Simulation summary

β-Si₃N₄ (0001) with surface densities of 6.0 nm⁻² for NH₂ and 6.0 nm⁻² for NH, N atom (in C2H7GaN; bonded to 2 H and Ga; accepting 2 H bonds from N, donating an H bond to N) of the adsorbed product of the step N-GaEt2* + NH3 → N-GaEt(NH2)* + C2H6 (earlier: GaEt3 binds at N-H and loses Et as C2H6), at a coverage of 0.67/nm² by r2SCAN ΔSCF on r2SCAN+rVV10 geometries (remark: not checked against measurements; the product may have lower forms) => core-level N 1s binding-energy shift (relative to N bonded to 3 H in gaseous NH3) -4.30 eV, initial-state part of the N 1s shift (relative to N bonded to 3 H in gaseous NH3) -1.50 eV, final-state (screening) part of the N 1s shift (relative to N bonded to 3 H in gaseous NH3) -2.80 eV
α-cristobalite SiO₂ (101) with silanol number α_OH = 4.9 nm⁻² (single silanols), N atom (in C7H20HfN3; bonded to 2 C and Hf; one of 2 alike) of the adsorbed product of the step O-Hf(NEtMe)3* + MeNH2 → O-Hf(NHMe)(NEtMe)2* + HNEtMe (earlier: Hf(NEtMe)4 binds at O-H and loses NEtMe as HNEtMe), at a coverage of 0.61/nm² by HSE06 ΔSCF on r2SCAN+rVV10 geometries (remark: not checked against measurements; the product may have lower forms) => core-level N 1s binding-energy shift (relative to N bonded to 2 C and Hf in gaseous Hf(NEtMe)4) 0.02 eV
Ru(0001) with a quarter monolayer of atomic oxygen adsorbed at hcp hollows in a (2×2) arrangement, N atom (bonded to 3 H, and to Ru of the surface) of intact adsorbed NH3, at a coverage of 0.99/nm² by RPBE ΔSCF on r2SCAN+rVV10 geometries (remark: not checked against measurements) => core-level N 1s binding-energy shift (relative to N bonded to 3 H in gaseous NH3, after adding the adsorbate-free surface's work function) -0.37 eV
hydroxylated monoclinic HfO₂ (1̄11) facet with 2.3 terminal OH and 2.3 μ-OH groups per nm², N atom (bonded to 2 C, and to Hf of the surface) of intact adsorbed imidazole, at a coverage of 0.76/nm² by PBEsol ΔSCF on r2SCAN+rVV10 geometries (remark: not checked against measurements) => core-level N 1s binding-energy shift (relative to N bonded to 2 C in gaseous imidazole) 0.68 eV
aluminum nitride (AlN), Nᵢ, charge -3, atom: N with 5 Al at 1.78 to 2.03 Å, part of the defect by PBEsol ΔSCF on r2SCAN geometries (remark: such values missed their lab check) => core-level N 1s binding-energy shift (relative to the perfect crystal) -3.53 eV
gallium nitride (GaN), Ta(Ga), charge +2, atom: N with 1 Ta at 1.95 Å and 3 Ga at 2.03 Å, 1.9 Å from the defect by PBEsol ΔSCF on r2SCAN geometries (remark: such values missed their lab check) => core-level N 1s binding-energy shift (relative to the perfect crystal) 1.24 eV